First-principles data

DFT-r2SCAN predicts that 15R-SiC (R3m) has a G-modulus of 202 GPa, an E of 469 GPa, a lateral contraction ratio ν of 0.16, a crystal density of 3.22 g/cm³, a bulk modulus of elasticity of 228 GPa and an A_U of 0.13. In experiments on it, the Young's modulus is 442 GPa (15R, single crystal, 298 K, nanoindentation, Lely platelet), the density is 3.21 g/cm³ (15R) and the bulk modulus is 224 GPa (15R, XRD). In experiments on SiC (4H, P63mc), the Poisson's ratio is 0.14 (single crystal, 298 K). In experiments on SiC (phase not stated), the shear modulus is 168 GPa (298 K).
DFT-r2SCAN gives Ni2PtGe (I4/mcm) a G-modulus of 71.3 GPa, an E of 192 GPa, a lateral contraction ratio ν of 0.35, a crystal density of 12.7 g/cm³, a bulk modulus of elasticity of 208 GPa and an A_U of 0.61.
DFT-r2SCAN gives GdCuOSe (P4/nmm) a G-modulus of 39.0 GPa, an E of 102 GPa, a lateral contraction ratio ν of 0.31, a crystal density of 7.85 g/cm³, a bulk modulus of elasticity of 87.0 GPa and an A_U of 0.69.
r²SCAN+rVV10 gives Nd2Bi (I4/mmm) a G-modulus of 32.8 GPa, an E of 82.8 GPa, a lateral contraction ratio ν of 0.26, a crystal density of 8.69 g/cm³, a bulk modulus of elasticity of 58.0 GPa and an A_U of 0.39.
DFT-r2SCAN predicts that Mg3Ir2Si (Fd-3m) has a G-modulus of 70.8 GPa, an E of 180 GPa, a lateral contraction ratio ν of 0.27, a crystal density of 8.30 g/cm³, a bulk modulus of elasticity of 131 GPa and an A_U of 0.02.
DFT-r2SCAN gives Ti6CoSe2 (P-62m) a G-modulus of 83.3 GPa, an E of 210 GPa, a lateral contraction ratio ν of 0.26, a crystal density of 6.04 g/cm³, a bulk modulus of elasticity of 146 GPa and an A_U of 0.03.
DFT-r2SCAN predicts that CrMn2Co (Fm-3m) has a G-modulus of 79.7 GPa, an E of 194 GPa, a lateral contraction ratio ν of 0.21, a crystal density of 7.22 g/cm³, a bulk modulus of elasticity of 113 GPa and an A_U of 1.4.
r²SCAN+rVV10 gives Ba2HfSe3S (Immm) a G-modulus of 29.5 GPa, an E of 75.6 GPa, a lateral contraction ratio ν of 0.28, a crystal density of 5.78 g/cm³, a bulk modulus of elasticity of 57.1 GPa and an A_U of 0.74.
DFT-r2SCAN gives DyGa (Cmcm) a G-modulus of 48.0 GPa, an E of 118 GPa, a lateral contraction ratio ν of 0.23, a crystal density of 8.16 g/cm³, a bulk modulus of elasticity of 73.7 GPa and an A_U of 0.37.
DFT-r2SCAN predicts that Zr7Bi2 (P-62m) has a G-modulus of 37.7 GPa, an E of 99.9 GPa, a lateral contraction ratio ν of 0.32, a crystal density of 8.20 g/cm³, a bulk modulus of elasticity of 92.5 GPa and an A_U of 0.78.
r²SCAN+rVV10 predicts that C6H4BO2Br (C2/c) has a G-modulus of 4.4 GPa, an E of 11.7 GPa, a lateral contraction ratio ν of 0.33, a crystal density of 2.06 g/cm³, a bulk modulus of elasticity of 10.7 GPa and an A_U of 9.3.
r²SCAN+rVV10 gives RbK3Na2As2 (P3m1) a G-modulus of 11.3 GPa, an E of 28.1 GPa, a lateral contraction ratio ν of 0.24, a crystal density of 2.54 g/cm³, a bulk modulus of elasticity of 17.8 GPa and an A_U of 0.11.
DFT-r2SCAN gives Ba3Rh4Cu2 (C2/m) a G-modulus of 23.3 GPa, an E of 62.8 GPa, a lateral contraction ratio ν of 0.35, a crystal density of 7.55 g/cm³, a bulk modulus of elasticity of 67.1 GPa and an A_U of 2.2.
DFT-r2SCAN predicts that MgHf3Ru2 (P4/mmm) has a G-modulus of 78.9 GPa, an E of 198 GPa, a lateral contraction ratio ν of 0.26, a crystal density of 11.6 g/cm³, a bulk modulus of elasticity of 129 GPa and an A_U of 0.51.
DFT-r2SCAN gives Zr4Fe3Al16 (P4/mmm) a G-modulus of 75.1 GPa, an E of 183 GPa, a lateral contraction ratio ν of 0.22, a crystal density of 4.28 g/cm³, a bulk modulus of elasticity of 109 GPa and an A_U of 0.13.
r²SCAN+U predicts that CuMg14FeO16 (Pmmm) has a G-modulus of 112 GPa, an E of 275 GPa, a lateral contraction ratio ν of 0.23, a crystal density of 3.97 g/cm³, a bulk modulus of elasticity of 167 GPa and an A_U of 0.46.